Calculated properties

cubic Cs₂KIrH₆(110) surface (Fm3̄m), film 9.3 angstroms in thickness | PBEsol | ionization potential: 3.5 eV
hcp Ru (P63/mmc), Ir substituting for Ru, 1 in 36 | N12 (remark: doubtful: it includes the strain energy of another functional's geometry) | substitution energy: -0.2 eV
NiAuBi3 (P21/m) | r²SCAN | lattice constant a: 7.761 Å | lattice constant b: 4.068 Å | lattice constant c: 8.004 Å | density: 11.72 g/cm³ | mean distance to the nearest neighbour: 2.740 Å | β of the conventional cell: 98.21 °
monoclinic Sr₂Pd₂Ga (C2/c) | rMS-RPBEl | theoretical band gap: 0.0 eV
orthorhombic Ca₂Au₃Al₄Si₂ (Cmmm) | vdW-DF-cx | density of states within about 0.4 eV of the Fermi level: 0.321 states/eV per atom
tetragonal CrNi₂(001) surface (I4/mmm), film 10.7 angstroms in thickness | LDA | work function: 4.3 eV
trigonal Ti₂CuAl₃ (P3m1), neutral aluminum-site vacancy (site 2 of 3), 24-atom supercell, elemental reference states | PBEsol | defect formation energy: 1.3 eV
trigonal Y₂Pd₆P₃ (P31m), sulfur-on-phosphorus substitution, 1 in every 9 substituted | r²SCAN | substitution energy: 0.5 eV
SmCuO2 (R-3m) | HSE12s | net moment: 1.2 μB per atom
Pt5In, (010) film, about 8 Å thick ({110} on the underlying cubic axes), with Pd for the outermost Pt | MS-PBEl | density of states within about 0.2 eV of the Fermi level: 1.200 states/eV per atom
triclinic CsTiSeS₂(100) surface (P1̄), film 16.1 angstroms in thickness | AM05 | theoretical band gap: 0.9 eV
SrPt2O6 (P-31m), neutral Pt vacancy, 27-atom cell | optB88-vdW | density of states within about 0.4 eV of the Fermi level: 0.866 states/eV per atom
orthorhombic CoPS (cobalt phosphosulphide) (Pmn2₁), (100) slab, film 13.4 angstroms in thickness | r²SCAN | surface energy: 1.7 J/m²
monoclinic La₂CoAg (P2₁/m) | PET-OMat-S (machine-learned potential) (remark: doubtful: it relaxed to a cell whose proportions differ from the given one's by over 8%) | shear modulus (Hill average): 8.86 GPa | Young's modulus (Hill average): 24.96 GPa | Poisson's ratio (Hill average): 0.409 | longitudinal speed of sound in a polycrystal: 2.838 km/s | transverse speed of sound in a polycrystal: 1.112 km/s | elastic Debye temperature: 127.0 K
orthorhombic Au₅Ag₆Zn(001) surface (Immm), film 6.0 angstroms in thickness | BEEF-vdW (remark: doubtful) | density of states within about 0.2 eV of the Fermi level: 0.328 states/eV per atom
monoclinic AgBrCl (Cm), freestanding sheet, number of layers: 3 | optB86b-vdW | theoretical band gap: 0.0 eV
monoclinic Cs₃IrF₆ (C2/m), neutral oxygen in an interstitial position, calculated in a cell of 30 atoms | r²SCAN | net spin moment of the cell: 2 μB
orthorhombic ordered Si₀.₅Ge₀.₃Sn₀.₂ (Imm2), neutral silicon-site vacancy (site 1 of 5), 30-atom supercell, elemental reference states | r²SCAN | defect formation energy: 1.9 eV
Pd2AgGa (P4/mmm), (110) surface, 4.1 Å film | PBEsol | surface energy: 1.3 J/m²
trigonal V₃Ag₂SbS₆ (P31m) | HSE06 | density of states within about 0.4 eV of the Fermi level: 0.448 states/eV per atom
cubic Cr₂₃C₆ (Fm3̄m), beryllium-on-chromium substitution (12-fold site), 1 in every 23 substituted | revTPSS (remark: doubtful: it includes the strain energy of another functional's geometry) | substitution energy: -0.9 eV
tetragonal ZrNb₄Mn₅(110) surface (P4/mmm), film 6.5 angstroms in thickness | LDA | net moment: 0.5 μB per atom
TiIrO4 (I41md) | HSE06 (remark: doubtful: the average over energy may be far from the value at the Fermi level itself, and can even change the other way) | density of states within about 0.4 eV of the Fermi level: 0.277 states/eV per atom
monoclinic Y₃Ni₈Ag (Cm), neutral yttrium-on-nickel antisite defect (site 2 of 4), 36-atom supercell, elemental reference states | BEEF-vdW (remark: doubtful: it includes the strain energy of another functional's geometry) | defect formation energy: 3.1 eV
tetragonal BaGd₂PdO₅ (P4/mbm), rubidium-on-barium substitution, 1 in every 4 substituted | HSE06 | theoretical widest gap near the Fermi level: 3.749 eV | theoretical gap between filled and empty levels: 0.000 eV | net spin moment of the cell: 55 μB | largest spin moment on one atom: 6.848 μB
tetragonal CaAg₃In(100) surface (I4mm), film 4.1 angstroms in thickness | PBEsol (remark: doubtful) | density of states within about 0.2 eV of the Fermi level: 0.457 states/eV per atom
orthorhombic CuPtSb(001) surface (Cmce), film 12.9 angstroms in thickness | HISS | theoretical band gap: 0.0 eV
tetragonal MnAuZn₂ (I4̄m2), neutral gold-site vacancy, calculated in a cell of 32 atoms | r²SCAN | density of states within about 0.4 eV of the Fermi level: 0.351 states/eV per atom | spin polarisation near the Fermi level: -25.49 % | net spin moment of the cell: 32.25 μB | largest spin moment on one atom: 4.118 μB
triclinic La₆BiAs₃Te₂ (P1̄), neutral arsenic-site vacancy (site 1 of 2), calculated in a cell of 36 atoms | r²SCAN | density of states within about 0.4 eV of the Fermi level: 0.441 states/eV per atom
trigonal ordered CdSe₀.₅Te₀.₅ (P3m1), neutral cadmium-on-tellurium antisite defect, 36-atom supercell, elemental reference states | HSE06 (remark: doubtful: it includes the strain energy of another functional's geometry) | defect formation energy: 3.4 eV
orthorhombic ordered Sc₀.₂₅In₀.₂₅Al₀.₅N (Pmm2), zinc-on-aluminum substitution (site 1 of 2), 1 in every 8 substituted | HSE06 (remark: doubtful: the cells may be in different spin or electronic states, so their differences needn't come from the stated change) | theoretical widest gap near the Fermi level: 2.230 eV | net spin moment of the cell: 0.000 μB | largest spin moment on one atom: 0.000 μB
rhombohedral Sc₄IrCoNi₂ (R3̄m) | MACE-MPA-0 (machine-learned potential) | bulk modulus: 127 GPa